Simulation summary

Q: What does r2SCAN give for Sr2CaPbTe4 (P2/m) (remark: doubtful)?
A: The directional harmonic mean hole mass ⟨1/mh*⟩⁻¹ is 0.925 m_e.

Q: What does r2SCAN give for MgRbP (P4/nmm)?
A: The directional harmonic mean hole mass ⟨1/mh*⟩⁻¹ is 0.766 m_e.

Task: estimate the mBJ result for Zn₂CuBS₄ (I4̄).
Answer: directional harmonic mean hole mass ⟨1/mh*⟩⁻¹ 0.951 m_e

Q: What does PBEsol give for BiLaCs₂S₄ (P2/m)?
A: The directional harmonic mean hole mass ⟨1/mh*⟩⁻¹ is 0.559 m_e, the polycrystalline shear modulus in the Voigt-Reuss-Hill approximation is 21.79 GPa, the Hill Young's modulus EH is 55.49 GPa, the νH is 0.273 and the polycrystalline longitudinal sound velocity is 3.723 km s⁻¹.

Q: What does TASK give for SiBiS₃ (P3̄1m)?
A: The directional harmonic mean hole mass ⟨1/mh*⟩⁻¹ is 0.947 m_e.

Q: What does vdW-DF2 give for CaRaBaSO₆ (F4̄3m) (remark: doubtful)?
A: The directional harmonic mean hole mass ⟨1/mh*⟩⁻¹ is 2.218 m_e.

Task: estimate the r²SCAN+D3(BJ)-ATM result for KHBr2 (C2/c).
Answer: directional harmonic mean hole mass ⟨1/mh*⟩⁻¹ 1.269 m_e

Task: estimate the PBEsol result for MgSb₂O₆ (magnesium antimonate) (C2/m) (remark: doubtful).
Answer: directional harmonic mean hole mass ⟨1/mh*⟩⁻¹ 3.816 m_e

Q: What does HISS give for La2NbAsO8 (I-4m2) (remark: doubtful)?
A: The directional harmonic mean hole mass ⟨1/mh*⟩⁻¹ is 1.676 m_e.

Task: estimate the vdW-DF-cx result for InGaAlN3 (Cm) (remark: doubtful).
Answer: directional harmonic mean hole mass ⟨1/mh*⟩⁻¹ 0.401 m_e

Q: What does r²SCAN+D3(BJ)+SOC give for BaHgSe2 (Amm2)?
A: The directional harmonic mean hole mass ⟨1/mh*⟩⁻¹ is 0.690 m_e.

Task: estimate the N12 result for ZnGeN2 (I-42d).
Answer: directional harmonic mean hole mass ⟨1/mh*⟩⁻¹ 0.472 m_e, polycrystalline shear modulus in the Voigt-Reuss-Hill approximation 102.8 GPa, Hill Young's modulus EH 259.3 GPa, elastic stiffness coefficient c11 265.2 GPa and elastic stiffness coefficient c12 132.2 GPa